Computed values

According to r²SCAN+rVV10, the (110) surface of Li2GeS3 [Cc] has a γ_surf of 0.52 J/m².
According to AMSET without the carriers' screening of phonons (r²SCAN's bands fitted to HSE06's, with spin-orbit coupling), ReTe₂ [P-1] has a μ_p at 600 K from AMSET of 41 cm²/(V s), a Seebeck coefficient calculated with AMSET at 600 K and a hole concentration of 10¹⁹ cm⁻³ of 444 uV/K, an AMSET-calculated p-type mobility at 600 K along the axis with the second-highest mobility of 38 cm²/(V s), a 1/τ_POP (holes, pure crystal, 600 K) of 33.2 per ps, a POP share of the total hole scattering rate at 600 K (pure crystal) of 62 % and a p-type power factor anisotropy at 600 K (AMSET, best-axis peak over worst-axis value at the same doping) of 1.9.
According to PBEsol, Ruddlesden–Popper Sr3Ti2O7 [I4/mmm] (window: 120 400) has a position of the strongest Raman peak between 120 and 400 cm⁻¹ of 179 cm⁻¹, a Raman scattering efficiency of the strongest peak in the 120–400 cm⁻¹ range of 107.6 10⁻⁹ per cm and steradian, a total Raman dS/dΩ (non-LO modes, 120–400 cm⁻¹) of 197.0 10⁻⁹ per cm and steradian, an integrated intensity of the strongest Raman peak between 120 and 400 cm⁻¹ relative to the whole spectrum of 17 % and a maximum phonon frequency ω_max at the Gamma point (no NAC) of 682 cm⁻¹.
At the r2SCAN level, the Ag₆Cd (21-31) surface [R-3] shows a γ_surf of 0.89 J/m².